{"compound": "GaSc₂Sb", "space_group": "Cmcm", "method": "DFT-r2SCAN", "ħω_p [eV]": 2.46, "rms electron group velocity at E_F [×10⁵ m/s]": 3.90, "figure of merit ρ_0λ [×10⁻¹⁶ Ω m²]": 33.4, "smallest intraband plasma frequency [eV]": 1.56, "maximum plasma energy ħω_p [eV]": 2.82, "best-axis ρλ [×10⁻¹⁶ Ω m²]": 25.7}
{"compound": "SrAmVO4", "space_group": "I4mm", "method": "DFT-HSE06", "calculated E_g [eV]": 0.6}
{"compound": "Pt₅Zr", "space_group": "Cmmm", "method": "DFT-r2SCAN", "bulk elastic modulus [GPa]": 242}
{"compound": "AuNiTi₄", "space_group": "P4/mmm", "method": "DFT-r2SCAN", "average Bader volume of Ti [Å³]": 13.3, "average Bader volume of Ni [Å³]": 18.0, "average Bader volume of Au [Å³]": 23.1}
{"compound": "Sm₂As₄O₉", "space_group": "P1̄", "method": "DFT-r2SCAN", "elastic constant C44 [GPa]": 25.2, "elastic constant C55 [GPa]": 16.4, "elastic constant C66 [GPa]": 36.6, "elastic constant C14 [GPa]": -2.6, "elastic constant C15 [GPa]": 0.5, "elastic constant C16 [GPa]": -3.2}
{"compound": "Zn₃Ag₅Ba₂", "space_group": "P4̄m2", "method": "DFT-r2SCAN", "partial DOS of Ba 5d states at E_F per eV and Ba atom": 0.63, "partial DOS of Ag 4d states at E_F per eV and Ag atom": 0.030, "partial DOS of Zn 3d states at E_F per eV and Zn atom": 0.004}
{"compound": "C14H12BrF3O2", "space_group": "P21", "method": "r2SCAN+rVV10", "average electron effective mass [mₑ]": 7.10}
{"compound": "ZnIr2Te4", "space_group": "Fd-3m", "method": "DFT-HSE06", "calculated lowest direct bandgap [eV]": 1.40, "calculated band gap with SOC [eV]": 0.69, "calculated smallest direct gap including spin–orbit coupling (SOC) [eV]": 1.12}
{"compound": "Bi₂GaZr₆", "space_group": "P6̄2m", "method": "DFT-r2SCAN", "average Bader volume of Zr [Å³]": 19.2, "average Bader volume of Ga [Å³]": 23.7, "average Bader volume of Bi [Å³]": 33.4}
{"compound": "Ga₄Ni₂LaCa", "space_group": "Amm2", "method": "DFT-r2SCAN", "hyperbolic spectral bandwidth Δ(ħω) [eV]": 0.00, "average interband contribution to Im(ε) in the 800–2500 nm range": 34}
{"compound": "Sn₂Al₃CuLa₃", "space_group": "P6̄2m", "method": "DFT-r2SCAN", "partial DOS of La 5d states at E_F per eV and La atom": 0.64, "partial DOS of La 4f states at E_F per eV and La atom": 0.072, "partial DOS of Cu 3d states at E_F per eV and Cu atom": 0.16, "partial DOS of Al 3p states at E_F per eV and Al atom": 0.24, "partial DOS of Sn 5s states at E_F per eV and Sn atom": 0.013, "partial DOS of Sn 5p states at E_F per eV and Sn atom": 0.33}
{"compound": "MgIrPt2", "space_group": "Cmmm", "method": "DFT-r2SCAN", "occupation n_5d per Ir atom": 8.0, "Ir 5d-band center vs. E_F (occupied states) [eV]": -3.06, "occupation n_5d per Pt atom": 9.1, "Pt 5d-band center vs. E_F (occupied states) [eV]": -3.76}
{"compound": "C₁₄H₂₂CoN₄O₁₂", "space_group": "P1̄", "method": "r2SCAN+rVV10", "density-of-states mass of conduction electrons [mₑ]": 15, "electron effective density of states (Nc) at 300 K [cm^-3]": 1.4e+21, "splitting between the lowest CB and the next like-spin CB [eV]": 0.06, "energy separation to the opposite-spin conduction band minimum [eV]": 0.07, "hole density-of-states effective mass [mₑ]": 13, "valence-band effective DOS at 300 K [cm^-3]": 1.2e+21}
{"compound": "La2Sc2Si2C", "space_group": "I4/mmm", "method": "DFT-r2SCAN", "partial DOS of La 5d states at E_F per eV and La atom": 0.15, "partial DOS of La 4f states at E_F per eV and La atom": 0.013, "partial DOS of Sc 3d states at E_F per eV and Sc atom": 0.075, "partial DOS of Si 3p states at E_F per eV and Si atom": 0.030, "partial DOS of C 2p states at E_F per eV and C atom": 0.022}
{"compound": "Mg14CuSb", "space_group": "P-6m2", "method": "DFT-r2SCAN", "average Bader volume of Mg [Å³]": 12.2, "average Bader volume of Cu [Å³]": 44.0, "average Bader volume of Sb [Å³]": 50.2}
{"compound": "TiCrAl", "space_group": "Amm2", "method": "DFT-r2SCAN", "average Bader volume of Ti [Å³]": 12.8, "average Bader volume of Cr [Å³]": 17.6, "average Bader volume of Al [Å³]": 16.4}
{"compound": "PbTl₂Ge₂S₆", "space_group": "C2/c", "method": "r2SCAN+rVV10", "energy above the convex hull [meV/atom]": 5, "crystal binding energy relative to isolated atoms [eV atom⁻¹]": 3.65, "mass density [g/cm³]": 5.53, "formation enthalpy with spin-orbit coupling [eV atom⁻¹]": -0.468}
{"compound": "CoBa₃O₅", "space_group": "I4/mcm", "method": "r2SCAN+U", "spacing between the uppermost valence band and the next one of like spin [eV]": 0.00}
{"compound": "Ti₂Mn₂O₇", "space_group": "C2/m", "method": "r2SCAN+U", "magnetic moment at the Mn site [μB]": 3.45, "magnetic moment at the Ti site [μB]": 0.04}
{"compound": "lead(II) sulfide", "space_group": "P6₃/mmc", "method": "r2SCAN+rVV10", "closest Pb–S contact distance [Å]": 2.87}
{"compound": "SnNb₄Ta", "space_group": "C2/m", "method": "DFT-r2SCAN", "partial DOS of Ta 5d states at E_F per eV and Ta atom": 0.74, "partial DOS of Nb 4d states at E_F per eV and Nb atom": 1.13, "partial DOS of Sn 5s states at E_F per eV and Sn atom": 0.043, "partial DOS of Sn 5p states at E_F per eV and Sn atom": 0.19}
{"compound": "CrMn2ZnN", "space_group": "P4/mmm", "method": "DFT-r2SCAN", "average interband contribution to Im(ε) in the 800–2500 nm range": 30}
{"compound": "AuPtNi₂Sc₄", "space_group": "R3̄m", "method": "DFT-r2SCAN", "modulus of rigidity (G) [GPa]": 44.1, "elastic modulus (E) [GPa]": 118, "Poisson's ratio σ": 0.34, "mass density [g/cm³]": 8.33, "B [GPa]": 122, "universal anisotropy index (5G_V/G_R + K_V/K_R − 6)": 0.00}
{"compound": "Chevrel-phase Mo₆EuSe₈", "method": "DFT-r2SCAN", "average Bader volume of Eu [Å³]": 20.5, "average Bader volume of Mo [Å³]": 14.2, "average Bader volume of Se [Å³]": 26.9}